Formula; Symmetry; Method; Result
TaPtCu4; F-43m; EAM (force field); "arithmetic mean of the Voigt and Reuss shear moduli 66.37 GPa; Hill Young's modulus EH 177.7 GPa; elastic tensor component C11 256.0 GPa; elastic tensor component C12 146.8 GPa; elastic tensor component C44 75.63 GPa; Poisson's ratio (Hill) 0.338"
CuAu-ordered CuInS2; P-4m2; WC; "arithmetic mean of the Voigt and Reuss shear moduli 25.97 GPa; Hill Young's modulus EH 69.79 GPa; relative total energy (I-42d phase taken as zero) 1.87 meV/atom; Poisson's ratio (Hill) 0.343; isotropic aggregate VP 4.779 km s⁻¹; polycrystalline transverse sound velocity 2.334 km s⁻¹"
SrCaMg4In2Sn2; Amm2; PET-MAD-S 1.6 (machine-learned potential); "arithmetic mean of the Voigt and Reuss shear moduli 24.05 GPa; Hill Young's modulus EH 59.78 GPa; Poisson's ratio (Hill) 0.243; isotropic aggregate VP 4.107 km s⁻¹; polycrystalline transverse sound velocity 2.393 km s⁻¹; Debye temperature from elastic constants 262.3 K"
Ca3Ir2Au; P4/mmm; DFT-PBEsol; "arithmetic mean of the Voigt and Reuss shear moduli 34.43 GPa; Hill Young's modulus EH 90.31 GPa; elastic tensor component C11 112.8 GPa; elastic tensor component C12 57.01 GPa; elastic tensor component C13 66.41 GPa; elastic tensor component C33 114.0 GPa"
Mg8In; I4/mmm; PET-OMat-S (machine-learned potential); "arithmetic mean of the Voigt and Reuss shear moduli 14.54 GPa; Hill Young's modulus EH 38.36 GPa; elastic tensor component C11 56.27 GPa; elastic tensor component C12 23.11 GPa; elastic tensor component C13 27.03 GPa; elastic tensor component C33 51.37 GPa"
Nd6IrO12; R-3; SevenNet-0 (machine-learned potential); "arithmetic mean of the Voigt and Reuss shear moduli 45.96 GPa; Hill Young's modulus EH 121.8 GPa; elastic tensor component C11 181.7 GPa; elastic tensor component C12 94.90 GPa; elastic tensor component C13 79.33 GPa; elastic tensor component C33 172.3 GPa"
SnHfO3; R3m; PET-MAD-S 1.6+D3(BJ) (machine-learned potential); "arithmetic mean of the Voigt and Reuss shear moduli 53.44 GPa; Hill Young's modulus EH 141.2 GPa; elastic tensor component C11 247.0 GPa; elastic tensor component C12 129.1 GPa; elastic tensor component C13 84.60 GPa; elastic tensor component C33 153.0 GPa"
In3Al3P5N; P3m1; DFT-PBEsol; "arithmetic mean of the Voigt and Reuss shear moduli 38.35 GPa; Hill Young's modulus EH 99.54 GPa; elastic tensor component C11 138.2 GPa; elastic tensor component C12 54.83 GPa; elastic tensor component C13 47.83 GPa; elastic tensor component C33 162.0 GPa"